Simulation summary

[r²SCAN on r²SCAN+rVV10 geometries] amorphous SiO2 with 4.1 Si-CH3 groups/nm², Si atom (in a molecule with no bond to the surface; bonded to 3 O and C) of intact adsorbed Si(nPr)(OMe)3, coverage 0.69 × 10¹⁴ cm⁻² (remark: one small patch, and a learned potential made the glass): Bader effective charge of silicon in the ground state = 3.09 e, final-state Bader charge of Si, including the core-hole charge = 2.92 e, Bader electrons gained by the adsorbate upon core-hole creation (overestimates the charge transfer) = 0.04
[HSE06] Al7BN8 (No. 8), Si_B, ordered alloy, elemental reference states for all atomic chemical potentials (remark: not checked against measurements): defect formation energy at mid-gap = -1.94 eV, most stable charge state with the Fermi level at midgap = 1 e, formation energy at the VBM for charge state +1 = -4.46 eV
[HSE06] 4H-SiC, H_i–V_Si, 4H polytype, charge -2, spin 1/2, on the quasi-cubic site of Si, about C1 symmetry, nucleus: Si with 4 C at 1.83 to 1.90 Å, 1.83 Å from the atom with the most spin, the lower in isotropic coupling's size of 2 such (remark: the isotropic part lacks core polarization): ²⁹Si HFC Axx (principal value of smallest magnitude) = 30.8 MHz, intermediate-magnitude principal value of the ²⁹Si hyperfine tensor = 31.4 MHz, largest-magnitude principal component of A(²⁹Si) = 33.7 MHz
[HSE06] interstitial H near the interface of amorphous HfO2 on amorphous InGaZnO4, 1.9 Å into the amorphous InGaZnO4 from interface 1, bonded to 1 O at charge +1, bonded to 1 O at charge -1, Fermi level at the VBM of amorphous InGaZnO4, against H2 molecules (remark: one site in one model; its depth differs with its charge; not checked against measurements): formation energy, charge state +1 = -3.27 eV
[transition-state theory on r²SCAN+rVV10] clean Ru(0001), tricarbonyl(trimethylenemethane)ruthenium adsorbed on a full inhibitor layer of hexanethiol (bound by HexSH → C6H13S* + ½ H2; 5.7 per nm²), less one molecule per cell,, 1.57 nm² surface unit cell, gas-phase pressure of 10 Pa (remark: not checked against measurements; with estimated vibrations): log10 of the equilibrium site occupancy (fraction of sites) by the intact molecule at 250 °C, neglecting reactions = -8.8
[r²SCAN-D4/SMD//B3LYP-D4] aqueous Si(CH3)3-NHSiH3 + H3PO4 reaction (Si–N cleavage, SiCN cluster model), extra explicit H2O: 3, etchant: 1 mol/L, pathway: direct, no adduct (remark: this method missed its lab check; ωB97M-V's Si-N barriers are far below those from measured etch rates): Gibbs free energy barrier at 25 °C (largest rise from the reactants or any preceding minimum) = 48.9 kJ mol⁻¹, base-10 logarithm of the per-bond Eyring rate in s⁻¹ at 25 °C and an etchant concentration of 1 mol L⁻¹ = 4.2
[HSE06 on r²SCAN geometries] Ia-3 In2O3 with 9.5×10²⁰ Al atoms/cm³ occupying 3.12% of the In positions, neutral impurity under periodic boundary conditions, site surrounded by 6 O, site-symmetry group -3, cell held at the undoped r2SCAN lattice, without spin-orbit coupling (remark: not checked against measurements): computed forbidden energy gap of the dopant-free host = 2.587 eV
[ωB97M-V/SMD//B3LYP-D4] the aqueous cleavage of the Ga-P bond of Ga(OH)2(H2O)-PH2 (a cluster model of GaP) by acetic acid, 3 further explicit waters, etchant at 1 mol/L, a path on which the metal first binds the new group (remark: this method missed its lab check; the metal has fewer neighbors than in many solids, so may react far more easily than its film; the metal may hold too few waters; ωB97M-V's barriers on metals are below measured ones): gas-phase electronic energy component of the Gibbs free energy of activation at 25 °C = 96.0 kJ mol⁻¹, implicit solvation contribution to the free energy barrier at 25 °C = -14.2 kJ mol⁻¹, vibrational zero-point term in the activation Gibbs energy at T = 25 °C = -11.9 kJ mol⁻¹, thermal enthalpy part of the Gibbs energy barrier at 25 °C = -2.9 kJ mol⁻¹, −TΔS contribution to ΔG‡ at 25 °C = 6.7 kJ mol⁻¹
[transition-state theory on rev-vdW-DF2//r²SCAN+rVV10] non-crystalline HfO2 with 6.7 surface OH groups per square nanometer, reaction C3H9Si* + H2O → C3H10OSi + H* at a full inhibitor layer of hexamethyldisilazane (bound by SiMe3(NHSiMe3) + H* → SiC3H9* + SiC3H11N; 2.5 per nm²), 1.19 nm² surface unit cell, gas-phase pressure of 10 Pa (remark: r2SCAN+rVV10 missed its lab check on layers' densities and losses; one patch of a glass that a learned potential made; with estimated vibrations): log10(r_net / s⁻¹) per site at 150 °C, competing reactions neglected = -14.0, log10(r_net / s⁻¹) per site at 250 °C, competing reactions neglected = -11.3, log10(r_net / s⁻¹) per site at 350 °C, competing reactions neglected = -9.4, log10(r_net / s⁻¹) per site at 450 °C, competing reactions neglected = -8.0
[PBEsol] adsorbate-free Si(001)-(2x1), band of the Si-Si stretch of Si bonded to two Cl and two Si (mixed with the motion of the slab's own bonds; the lower in wavenumber of 2 such; one mode per cell) at the reacting site after the step SiCl2(g) → SiCl2* (at the two atoms of one dimer (bare Si and bare Si)), supercell cross-section 2.4 nm² (remark: the product may have lower forms): bond length averaged over the stretching bonds = 2.325 Å
[RPBE//rev-vdW-DF2] the reaction Cu(cod)* → Cu(cyclo[CH2CH2CHCHCH2CHCHCH])* + H* on Al-terminated θ-CuAl2(001), cod: 1,5-cyclooctadiene (remark: this method puts whole depositions too far uphill): ΔrE for separately adsorbed species = 0.19 eV
[r2SCAN] amorphous InGaZnO4 quenched at 3 K/ps, O atom (bonded to 2 In, 1 Ga and 1 Zn; 3.46 Å from the defect) at an O vacancy (charge 0; the missing O was bonded to 1 Ga and 3 Zn; nearest metals Ga at 1.6 Å, Zn at 1.8 Å, Zn at 1.8 Å, Zn at 3.1 Å and Ga at 3.4 Å) (remark: not checked against measurements; a learned potential made the glass; with the core hole its sign may differ): initial-state chemical shift of the O 1s binding energy from its mean in the defect-free film = -0.15 eV, initial-state oxygen 1s core-electron binding energy minus that of the same atom without the defect = 0.09 eV
[r²SCAN+rVV10] S-covered Al(110) at a coverage of 4.4 S atoms/nm², starting from the clean surface, 0.90 nm^2 surface supercell (remark: a rebuilt layer, which a real surface needn't reach; this method missed its lab check on level shifts): work function (WF) = 4.26 eV, work function shift with respect to the unmodified surface = 0.08 eV
[ωB97X-D3(BJ)] gaseous TaCl4(NSi2H6)⁻, doublet, anion of: tetrachloro(disilylamido)tantalum: shortest Ta–Cl bond length (central atom to ligand) = 2.353 Å, longest center-to-ligand Ta–Cl distance = 2.422 Å, tantalum–nitrogen distance = 1.971 Å, smallest ∠(Cl–Ta–Cl) = 90 °, maximum Cl-Ta-Cl angle = 179 °, smallest Cl–Ta–N bond angle = 90 °
[r²SCAN+rVV10] one Co atom on free-standing graphene with a Stone-Wales defect, adsorbed state, relaxed: QB(Co) = 0.67 e, Co magnetic moment (Hirshfeld) = 1.18 μ_B, total magnetic moment = 1 μ_B, nearest-neighbour Co–C distance = 1.85 Å
[RPBE//r²SCAN+rVV10] clean Cu(111), inhibitor layer of pyrrole (bound by pyrrole → C4H4N* + ½ H2), simulation cell cross-section 1.48 nm² (remark: r2SCAN+rVV10 missed its lab check on layers' densities and losses; the full layer is unfavourable at 200 °C and 100 Pa): saturation coverage, until sites run out or further molecules gain over 0.5 eV less than the first = 4.0 molecules per nm²
[r²SCAN+rVV10] free-standing Al2O3(-201) (θ parent phase, C2/m, thickness of 10 cation layers), indices based on a 11.8 × 2.9 × 5.6 Å unit cell, bare surfaces (remark: not checked against measurements): interlayer spacing between cation layers 1 and 2 (numbered from the surface, averaged over both faces) = 1.591 Å, interlayer spacing between cation layers 2 and 3 (numbered from the surface, averaged over both faces) = 2.793 Å, interlayer spacing between cation layers 3 and 4 (numbered from the surface, averaged over both faces) = 1.728 Å, interlayer spacing between cation layers 4 and 5 (numbered from the surface, averaged over both faces) = 2.781 Å, interlayer spacing between cation layers 5 and 6 (numbered from the surface, averaged over both faces) = 1.748 Å
[scalar-relativistic r²SCAN] Rh–Te pair (neutral atoms, isolated), lowest-energy state found, separate α and β spatial orbitals: net number of unpaired electrons at 1 Å = 1, net number of unpaired electrons at 1.1 Å = 1, net number of unpaired electrons at 1.2 Å = 1, net number of unpaired electrons at 1.3 Å = 3, net number of unpaired electrons at 1.4 Å = 3, net number of unpaired electrons at 1.5 Å = 1
[r²SCAN on r²SCAN+rVV10 geometries] clean Co(0001), C atom (in CH3; bonded to 3 H, and to 3 Co of the surface) of reacted AlMe2Cl (split into CH3Al (on Co), CH3 (on Co) and Cl (on Co)), coverage 1.19 × 10¹⁴ cm⁻² (remark: other products may be lower): Bader effective charge of carbon in the ground state = -0.45 e, final-state Bader charge of C, including the core-hole charge = -1.24 e, Bader electrons gained by the adsorbate upon core-hole creation (overestimates the charge transfer) = 0.66
[r2SCAN] H at an interstitial site in amorphous In-Ga-Zn oxide (In:Ga:Zn = 2:1:2 at. ratio), q = +1, H attached to an O that binds In at 2.08 Å and 2.15 Å, with the second-nearest O 1.74 Å from H (remark: a learned potential made the glass; this method's wavenumbers just missed their lab check): harmonic wavenumber of the O–H stretching mode = 3320 cm-1, length of the O–H bond = 0.985 Å, Bader charge of the hydrogen atom = 0.61 e
[r²SCAN-D4/SMD//B3LYP-D4 with no outer waters and a literature proton hydration energy] aqueous half-reaction [Ir(OH)5(H2O)]⁻ + e⁻ ⇌ [Ir(OH)5(H2O)]²⁻ (remark: the same calculation in ωB97M-V/SMD missed its lab check; the method's mean absolute error on like measurements is 0.26 V): standard redox potential (vs. SHE) = -1.06 V
[HSE06] nitrogen substituting for oxygen in amorphous indium gallium zinc oxide (In:Ga:Zn = 2:1:1) (remark: a learned potential made the glass; not checked against measurements, and a related check on crystals missed): SD over sites of the energy of incorporation from ½N2 into an existing oxygen vacancy (charge 0 before, -1 after, Fermi level at the conduction band edge) = 0.55 eV, SD over sites of the energy of incorporation from ½N2 into an existing oxygen vacancy (charge +2 before, -1 after, Fermi level at the conduction band edge) = 0.65 eV
[r²SCAN+rVV10] a free-standing (-111) film of 10 cation layers cut from monoclinic (P21/c) ZrO2, bare (remark: not checked against measurements): effective coordination number in cation layer 1 from the surface, averaged over both faces = 5.8, effective coordination number in cation layer 2 from the surface, averaged over both faces = 6.8, effective coordination number in cation layer 3 from the surface, averaged over both faces = 6.7, effective coordination number in cation layer 4 from the surface, averaged over both faces = 6.7, effective coordination number in cation layer 5 from the surface, averaged over both faces = 6.7
[RPBE//r²SCAN+rVV10] initially clean InP(110) with 8.2 adsorbed HF molecules per nm², 1.47 nm^2 surface supercell (remark: a rebuilt layer, which a real surface needn't reach; r2SCAN+rVV10 missed its lab check on level shifts): change in vacuum level on surface modification, aligned to the potential in the slab interior = 0.33 eV